DFT results

Task: estimate the r2SCAN result for MgAu2Al3 (Pmc21).
Answer: spectral width of the indefinite-permittivity range 0.00 eV and absorptive part ε2 of the interband dielectric function averaged from 800 to 2500 nm 50

Task: estimate the r²SCAN shifted to the HSE06 gap result for K2IrAgH6 (P-3m1).
Answer: real part of the refractive index at 589 nm with the electric field perpendicular to c 1.84 and c-axis refractive index at 589 nm 2.09

Task: estimate the r2SCAN result for La4IrPtAu2 (P2/m) (remark: metallic, and in good metals electrons carry most of the heat).
Answer: bulk/shear modulus ratio 2.56, vl 3.22 km s⁻¹, shear sound velocity 1.63 km s⁻¹, average sound velocity 1.83 km s⁻¹, θD 179 K and minimum lattice contribution to the thermal conductivity 0.39 W/m·K

Task: estimate the r²SCAN+rVV10 result for C16H8O10Sc2 (I4122).
Answer: electron mass m* in the basal (ab) plane 2.8 m0 and c-axis electron effective mass 1.4 m0

Task: estimate the r²SCAN shifted to the HSE06 gap result for YScF6 (Fm-3m).
Answer: long-wavelength refractive index 1.38, optical permittivity ε_opt 1.91, refractive index at 589 nm 1.39, νd 86, photon energy hν at the 1 per micron onset of direct absorption 9.69 eV and calculated onset–gap separation (E_onset − E_gap) 0.32 eV

Task: estimate the r2SCAN result for La3Rh4Ga2 (C2/m).
Answer: occupation n_4s per Ga atom 1.2, occupied Ga 4s band centre relative to EF -6.94 eV, occupation n_4p per Ga atom 2.0 and occupied Ga 4p band centre relative to EF -2.79 eV

Task: estimate the r2SCAN result for TaCo2Ru (P4/mmm).
Answer: absolute value of eQV_zz/h at the cobalt nucleus 16.7 MHz, position of the highest-frequency peak in the cobalt NQR spectrum 3.55 MHz, electric field gradient Vzz at Ru -0.99 ×10²¹ V/m², asymmetry parameter of the electric field gradient at Ru 0.00, absolute value of eQV_zz/h at the ruthenium nucleus 11.1 MHz and position of the highest-frequency peak in the ruthenium NQR spectrum 3.32 MHz

Task: estimate the r2SCAN result for Mg2Ir2Si (Immm).
Answer: nearest-neighbour bond length d(Ir–Si) 2.33 angstrom and nearest-neighbour bond length d(Mg–Ir) 2.81 angstrom